DFT results

At the rev-vdW-DF2 level, Ba2BiSb3O8 in Cm shows a formation energy of -1.98 eV/atom.
According to rev-vdW-DF2, SiH₈ in No. 119 (2 GPa) has a volume of 8.8 Å³/atom.
At the MACE-MPA-0 (machine-learned potential) level, half-Heusler MnPtSn in No. 216 shows a shear modulus (Hill average) of 26.79 GPa, a Young's modulus (Hill average) of 73.94 GPa, an elastic constant C11 of 131.5 GPa, an elastic constant C12 of 88.67 GPa, an elastic constant C44 of 31.11 GPa and a Poisson's ratio (Hill average) of 0.380.
According to SevenNet-0 (machine-learned potential), Pb₂CdTe₃ in No. 139 has a lowest optical phonon at the zone centre (negative if imaginary) of -39.42 cm⁻¹.
According to SevenNet-l3i5 (machine-learned potential), Ba2SrY3Ag3Sn3 in Imm2 (-1% biaxial strain in the (100) plane) has a volume of 29.6 Å³/atom.
According to HSEsol, HfMn₂Zn₃ in No. 123 (remark: not the ground state) has a magnetic moment of 1.41 μB/atom.
At the r2SCAN+SOC level, HfTiW₂Si₄ in No. 47 shows a volume of 15.0 Å³/atom.
According to evGW0@PBEsol, C₉H₇N₅ in No. 2 (4.5 GPa) has a calculated band gap of 5.79 eV.
According to HSE06, Mn₃Sn in No. 225 (remark: not the ground state) has a magnetic moment of 3.10 μB/atom.
At the r²SCAN level, Ga₂In₂B₂AsSb₅ in No. 25 (4.5 GPa) shows a volume of 24.2 Å³/atom.
At the PBEsol level, CaCu2O3 in Pmmn shows a volume of 12.1 Å³/atom.
At the PBEsol level, OsNi6Cu in P4/mmm shows a density of states within about 0.2 eV of the Fermi level of 1.242 states/eV per atom, a shear modulus (Hill average) of 109.4 GPa, a Young's modulus (Hill average) of 285.9 GPa, an elastic constant C11 of 340.7 GPa, an elastic constant C12 of 204.4 GPa and an elastic constant C13 of 199.5 GPa.
According to LDA, ordered WSe₁.₅Te₀.₅ in No. 160 has an electron effective mass of 0.52 m_e.
At the TM level, Ni₄Sn in No. 166 (lattice fixed to that of Cu₄Sn) shows a density of states within about 0.2 eV of the Fermi level of 1.341 states/eV per atom, a spin polarisation near the Fermi level of -64.46 % and a largest spin moment on one atom of 0.780 μB.
At the PBEsol+DMFT level, SrCaNi₈Sn₄ in No. 97 shows a largest lasting moment of a d shell in the paramagnet of 0.074 μB, a largest instantaneous moment of a d shell of 0.956 μB and a mass enhancement of the quasiparticles of 1.355.
According to HSE06, SrPdCuZn in R3m has a lowest optical phonon at the zone centre (negative if imaginary) of 67.97 cm⁻¹.
At the r²SCAN level, In₄NSb₃ in No. 121 shows an elastic constant C44 of 32.08 GPa, a Poisson's ratio (Hill average) of 0.309, a longitudinal speed of sound in a polycrystal of 3.865 km/s, a transverse speed of sound in a polycrystal of 2.033 km/s and an elastic Debye temperature of 220.4 K.
According to HSE06, Mn3Ir in P63/mmc has a calculated band gap of 0.00 eV. Measurements on Mn3Ir (L12 (AuCu3 type), Pm-3m) find a band gap of 0 eV (metallic, no gap).
At the MGGAC level, ZrMoWO₈ in No. 8 (remark: doubtful) shows a hole mass (harmonic mean over directions) of 2.086 m_e.
At the WC level, FeIr₃ in No. 221 ([001] axis strained uniaxially by +1.6%) shows a density of states within about 0.4 eV of the Fermi level of 1.097 states/eV per atom and a largest spin moment on one atom of 2.246 μB.
According to r²SCAN, ordered Sc₀.₆In₀.₄N in No. 71 (+3% (100) biaxial strain, out-of-plane dimension fixed) (remark: doubtful) has a static dielectric constant of 69.1.
According to r2SCAN+D3(BJ), C₈H₁₀ in No. 61 (-3% (100) biaxial strain) has an energy relative to the unstrained cell of 0.679 meV/atom and a mean in-plane stress, positive in tension of -0.396 GPa.
According to r²SCAN, HfZr₃Si₂Ge₂ in No. 6 has a density of states within about 0.2 eV of the Fermi level of 0.238 states/eV per atom.
According to PBEsol, Cs₂Sb₂TeSe₃ in No. 1 has a volume of 41.1 Å³/atom.
At the PBEsol level, Ni5Cu7 in P3m1 (at 1.5 GPa) shows a lattice constant a of 2.477 Å, a lattice constant c of 24.44 Å, a density of 9.441 g/cm³, a mean distance to the nearest neighbour of 2.462 Å, a shortest distance from Ni to its first shell of neighbours of 2.432 Å and a longest distance from Ni to its first shell of neighbours of 2.490 Å.
At the PBEsol level, Sr3ScPt4 in P4/mmm shows a bulk modulus of 76 GPa.
At the DD-PBE0+SOC level, YCuGeS₃ in No. 11 (lattice fixed to that of YCuSnS₃) shows a calculated band gap of 1.81 eV.
According to PBEsol, Bi2LaGaO6 in R3 has an electron effective mass of 0.93 m_e.
At the HSE06+D3 level, Pt₃NiS₈ in No. 166 (+2.4% (10-10) biaxial strain) shows a lattice constant c of 17.03 Å, a density of 6.246 g/cm³, a mean distance to the nearest neighbour of 2.309 Å, a shortest distance from S to its first shell of neighbours of 2.262 Å, a longest distance from S to its first shell of neighbours of 2.378 Å and a strain normal to the (10-10) plane of -0.798 %.
According to HSE06, YSc₂As₃ in No. 139 (lattice fixed to that of YSc₂Sb₃) has a calculated band gap of 0.00 eV.
At the MACE-MPA-0 (machine-learned potential) level, K₂CAs₂ in No. 12 shows a lowest optical phonon at the zone centre (negative if imaginary) of 22.13 cm⁻¹.
At the BEEF-vdW level, ordered NiSe₁.₅S₀.₅ in No. 8 (remark: doubtful: it includes the strain energy of another functional's geometry) shows an energy relative to the C2/m order with 42% unlike pairs of -0.969 meV/atom.